r²SCAN predicts that Br migration by the interstitial mechanism in MoN (space group Pnma) (at rest Br takes a site of N and pushes that atom out) (remark: not checked against measurements; the small cell strains the interstitial, raising its energy; the small cell strains the saddle, raising its energy; one hop wasn't confirmed by a DFT saddle, so a barrier may be higher; a lower path may have been missed) has a migration barrier for diffusion in three dimensions (without zero-point energy) of 5.00 eV and a migration barrier for diffusion in three dimensions (with zero-point energy) of 4.98 eV. RPBE on rescaled r²SCAN geometries predicts that interstitial He diffusion in nickel disilicide (space group Fm-3m, cubic) (He kicks out Si and takes its lattice site en route) (remark: not checked against measurements; a lower path may have been missed) has a migration barrier for diffusion in three dimensions (without zero-point energy) of 2.94 eV and a migration barrier for diffusion in three dimensions (with zero-point energy from r2SCAN) of 2.90 eV. PBEsol on rescaled r²SCAN geometries predicts that interstitial Cl diffusion in Ni2Al3 (space group P-3m1, trigonal) (remark: not checked against measurements; the lowest interstitial has a host atom off its site, which may take a high barrier to reach; in the undisturbed crystal it would dissolve less, bind to vacancies much more strongly and perhaps move faster; the barrier for three-dimensional diffusion is at rougher settings; one hop wasn't confirmed by a DFT saddle, so a barrier may be higher; reaching this path from the most stable site may cost more) has a migration barrier for diffusion in three dimensions (without zero-point energy) of 3.09 eV and a migration barrier for diffusion in three dimensions (with zero-point energy from r2SCAN) of 3.07 eV. RPBE on rescaled r²SCAN geometries gives interstitial S diffusion in tantalum heminitride (space group P-31m, trigonal) (in its equilibrium configuration S kicks out a host N atom and occupies its site) (remark: not checked against measurements; the lowest interstitial has a host atom off its site, which may take a high barrier to reach; in the undisturbed crystal it would dissolve less, bind to vacancies more strongly and perhaps move faster; reaching this path from the most stable site may cost more) a migration barrier for diffusion in three dimensions (without zero-point energy) of 2.85 eV and a migration barrier for diffusion in three dimensions (with zero-point energy from r2SCAN) of 2.84 eV. RPBE on rescaled r²SCAN geometries gives interstitial Ar diffusion in zirconium(III) nitride (space group Fm-3m, cubic) (in its equilibrium configuration Ar kicks out a host N atom and occupies its site) (remark: not checked against measurements; the small cell strains the interstitial, raising its energy; the small cell strains the saddle, raising its energy) a migration barrier for diffusion in three dimensions (without zero-point energy) of 1.49 eV and a migration barrier for diffusion in three dimensions (with zero-point energy from r2SCAN) of 1.48 eV. RPBE gives interstitial Ar diffusion in cobalt metal (space group Fm-3m, cubic) (FM) (remark: not checked against measurements; the small cell strains the interstitial, raising its energy; the small cell strains the saddle, raising its energy) a migration barrier for diffusion in three dimensions (without zero-point energy) of 0.39 eV and a migration barrier for diffusion in three dimensions (with zero-point energy) of 0.36 eV.